First-principles data

Task: estimate the PBEsol on HSE06 geometries result for iridium in an interstitial position in hexagonal GaN (charge +2, spin 1/2, about Cs symmetry, nucleus: Ga with 4 N at 1.95 to 1.97 Å, 3.64 Å from the atom with the most spin) (remark: this charge is never the stable one; the isotropic part lacks core polarization).
Answer: A_iso(⁶⁹Ga) 9.66 MHz and dipolar hyperfine coupling T(⁶⁹Ga) (A∥ = A_iso + 2T) 0.50 MHz